[r2SCAN+D4] GaGeBr5 in P-1: static dielectric constant κ = 7.7
[r2SCAN] orthorhombic Be3OF4 in Amm2: static dielectric constant κ = 4.2
[r2SCAN+rVV10] AuI2Br in P-1: static dielectric constant κ = 15.9
[r2SCAN] hexagonal W3MgN6 in P63/mmc: static dielectric constant κ = 13.4
[r2SCAN] tetragonal HfBa2O4 in I4/mmm: static dielectric constant κ = 29.1
[PBE+U+D3] NiRe2O8 in P-3m1: static dielectric constant κ = 4.7
[r2SCAN] orthorhombic CaSr2F6 in Immm: static dielectric constant κ = 7.1
[HSE06+D3] hexagonal CuNaSe in P63/mmc: static dielectric constant κ = 10.4
[r2SCAN+rVV10] orthorhombic lithium borofluoride in Cmcm: static dielectric constant κ = 5.2
[r2SCAN+rVV10] Cs3Au3As2 in R-3m: static dielectric constant κ = 11.5
[PBEsol+U] Ca2NiSbO6 in P-1: static dielectric constant κ = 21.8
[r2SCAN] cubic beryllium difluoride in I-43m: static dielectric constant κ = 2.5